DFT-r2SCAN run on Mo at the coincidence interface of Ir(111) with bcc Ta(110), one solute per 0.77 nm² of interface, lattice-matched at 6:5 surface cells with a 19.5° twist, mismatch strain of 0.8% and -1.3% taken up by Ta (remark: not checked against measurements; an idealized interface, with no sites tried inside the Ta; the conductor would break within itself first) finished: surface segregation energy E_seg^surf relative to substitution in bulk Ir, solute on the Ir fracture surface (negative if bound) = -0.36 eV